Calculated properties

a-SiO2 surface at a coverage of 4.1 OH/nm², band of the bend of OH bonded to Si (the lower in wavenumber of 2 such; 2 modes per cell) at the reacting site before the step O-H* + O-HfBr3* → (O)2HfBr2* + HBr (earlier: HfBr4 binds at O-H and loses Br as HBr), cell covering 1.5 square nanometres / GGA-PBEsol (remark: such values missed their lab check in r2SCAN+rVV10; one small patch, and a learned potential made the glass) / intensity-weighted ⟨ν̃_harm⟩ 862 cm⁻¹
otherwise H-terminated Si(110), band of the Si-H stretch of SiH bonded to three Si (one mode per cell) beside the reacting site before the step Si2H6(g) → SiH3* + SiH3* (at two bonded surface atoms (bare Si and bare Ge)), cell covering 1.3 square nanometres / rev-vdW-DF2 / harmonic wavenumber 2063 cm⁻¹
monoclinic HfO2 (space group P21/c), Ca on Hf's site next to S on O's site, charge +4, at a 3-fold site of O, C1 symmetry, local vibrational mode: the highest of 3, mainly a stretch of O-S / RPBE at r2SCAN's lattice (remark: its lab check passed, but had no case like this; the structure may be metastable in r2SCAN) / harmonic wavenumber 866 cm⁻¹
α-GaN, F interstitial neighboring a F interstitial, charge -1, Cs symmetry, local vibrational mode: the 3rd highest of 4 found about its light atoms, shared by the defect's F and F, in a phonon gap / HSE06 at r2SCAN's lattice (remark: its lab check passed, but had no case like this) / harmonic wavenumber 417 cm⁻¹
β-Si3N4(0001) with 6.0 NH2/nm² and 6.0 NH/nm², gain peak (mostly the symmetric N-H stretch of weakly hydrogen-bonded NH2 bonded to Si) in the infrared difference spectrum (after less before, reacting groups only, field normal to the surface, 20 cm-1 line width) of the step N-H* + HfBr4 → N-HfBr3* + HBr, cell covering 1.5 square nanometres / r2SCAN+rVV10 (remark: such values missed their lab check in r2SCAN+rVV10; the product may have lower forms) / harmonic wavenumber 3475 cm⁻¹